Computed values

## reactant complex of the gas-phase addition MoOCl4 + SiH3N(CH3)2 → Mo(N(CH3)2)(SiH3O)Cl4, singlet state
ωB97X-D3(BJ) results
ΔS(298 K, 1 bar) relative to separated reactants: -194.2 J/(mol K)
net Hirshfeld charge on the first reactant moiety: -0.15 e

## wurtzite gallium mononitride, F–F defect pair (F_N–F_N), charge +1, spin 1/2, about C1 symmetry, nucleus: F with 2 Ga at 1.94 to 2.02 Å and 1 F at 2.22 Å, part of the defect, 4.18 Å from the atom with the most spin
DD-PBE0 on HSE06 geometries results
remark: this charge is never the stable one; rough, as it's sensitive to the k-mesh
isotropic part of the fluorine-19 hyperfine coupling: 4.66 MHz
anisotropic ¹⁹F hyperfine constant b (A∥ = a + 2b): 0.77 MHz

## α-quartz SiO2 (P3221), Ag on Si's site, net spin 0 μB at charge -1 and 1 μB at charge -2
DD-r2SCAN results
remark: a lower electronic state was found; one vibration describes it poorly; other motions may carry the capture; such barriers missed their lab check, and real ones can be far lower
Marcus barrier for electron capture in charge state -1: 1.37 eV

## diamond cubic elemental silicon, Te–Te defect pair (Te_Si–Te_Si), charge +1, spin 1/2, about C3v symmetry, nucleus: Si with 4 Si at 2.36 Å, 4.48 Å from the atom with the most spin, mean of 3 alike
r2SCAN on HSE06 geometries results
remark: probably depends on the cell's size; the isotropic part lacks core polarization
isotropic part of the ²⁹Si hyperfine tensor: -18.5 MHz
A_dip(²⁹Si) (A∥ = A_iso + 2A_dip): 0.13 MHz

## bixbyite diindium trioxide (Ia-3), substitutional Ga impurity at the In site (Ga_In), indium site of S6 point symmetry, uncharged defect
PBEsol (partly with r2SCAN force constants) + T-matrix results
remark: not checked against measurements
lowest phonon scattering resonance frequency (sharp or broad) from phase-shift analysis: 3.7 THz

## H_i in a-Ga-Zn-O (Ga:Zn = 1:5)
HSE06 results
remark: a learned potential made the glass; the activation energy is too high, to judge by measurements
inter-sample standard deviation of the long-range activation barrier for migration from the deepest site, charge state +1: 0.24 eV

## C (carbon) (Fd-3m), Sn-vacancy complex (Sn_C–V_C), total magnetic moment 2 μB for q = 0 and 1 μB for q = -1
r2SCAN results
remark: such energies were too low in their lab check
E_abs for electron photoemission to the conduction band from q = -1 (vertical): 2.52 eV
vertical optical emission energy, defect to valence band, charge -1 before capture: 1.84 eV

## defect complex of N_O and H near the interface of amorphous HfO2 on amorphous In3GaZn2O8, 6.4 Å deep in a-In3GaZn2O8, measured from interface 1
HSE06 results
remark: one site in one model; includes a wider rearrangement of the stack; its depth differs with its charge; the passivant doesn't stay bonded at the defect; not checked against measurements
energy released on binding a free H atom, with the defect in charge state +5 both before and after: 3.32 eV
energy released on binding a free H atom, with the defect in charge state +4 both before and after: 3.90 eV
hydrogen binding energy (positive when bound, relative to the free atom) for EF at the top of the valence band of amorphous In3GaZn2O8: 4.41 eV
hydrogen binding energy (positive when bound, relative to the free atom) for a midgap Fermi level in amorphous In3GaZn2O8: 3.90 eV